Simulation summary

## Ag2GeO3 (space group Cmc21), (100) slab, 4.8 Å slab
MACE-MPA-0 (machine-learned potential) results
surface energy σ: 0.20 J/m2